Computed values

* orthorhombic perovskite HfSrO3 (Pnma): r²SCAN r2SCAN λ_ep at 0.05 e⁻/atom doping 0.385, logarithmic average phonon frequency ω_log at a doping of 0.05 electrons per atom in r2SCAN 21.9 meV, superconducting T_c from an anisotropic r2SCAN calculation with 0.05 extra electrons/atom 0.8 K, superconducting critical temperature T_c with 0.05 added electrons per atom in r2SCAN 0.7 K
* SiTe (Cmc21): r²SCAN r2SCAN λ_ep at 0.05 e⁻/atom doping 1.98, logarithmic average phonon frequency ω_log at a doping of 0.05 electrons per atom in r2SCAN 4.3 meV, superconducting T_c from an anisotropic r2SCAN calculation with 0.05 extra electrons/atom 8.5 K, superconducting critical temperature T_c with 0.05 added electrons per atom in r2SCAN 8.3 K
* Sn4TeS3 (Pm): r²SCAN r2SCAN λ_ep at 0.05 e⁻/atom doping 0.65, logarithmic average phonon frequency ω_log at a doping of 0.05 electrons per atom in r2SCAN 8.8 meV, superconducting T_c from an anisotropic r2SCAN calculation with 0.05 extra electrons/atom 2.8 K, superconducting critical temperature T_c with 0.05 added electrons per atom in r2SCAN 2.7 K
* LiCaAs (Pnma): r²SCAN r2SCAN λ_ep at 0.05 e⁻/atom doping 0.17, logarithmic average phonon frequency ω_log at a doping of 0.05 electrons per atom in r2SCAN 20.4 meV, superconducting T_c from an anisotropic r2SCAN calculation with 0.05 extra electrons/atom 0.0 K, superconducting critical temperature T_c with 0.05 added electrons per atom in r2SCAN 0.0 K
* GaHgON (Pca21): r²SCAN r2SCAN λ_ep at 0.05 e⁻/atom doping 0.453, logarithmic average phonon frequency ω_log at a doping of 0.05 electrons per atom in r2SCAN 12.8 meV, superconducting T_c from an anisotropic r2SCAN calculation with 0.05 extra electrons/atom 0.9 K, superconducting critical temperature T_c with 0.05 added electrons per atom in r2SCAN 0.9 K
* Bi2Se3 (R-3m): r²SCAN (remark: the doped crystal may be unstable) r2SCAN λ_ep at 0.05 e⁻/atom doping 0.45, logarithmic average phonon frequency ω_log at a doping of 0.05 electrons per atom in r2SCAN 5.3 meV, superconducting T_c from an anisotropic r2SCAN calculation with 0.05 extra electrons/atom 0.3 K, superconducting critical temperature T_c with 0.05 added electrons per atom in r2SCAN 0.3 K
* Bi2SeS2 (R-3m): r²SCAN (remark: the doped crystal may be unstable) r2SCAN λ_ep at 0.05 e⁻/atom doping 0.64, logarithmic average phonon frequency ω_log at a doping of 0.05 electrons per atom in r2SCAN 6.3 meV, superconducting T_c from an anisotropic r2SCAN calculation with 0.05 extra electrons/atom 1.7 K, superconducting critical temperature T_c with 0.05 added electrons per atom in r2SCAN 1.7 K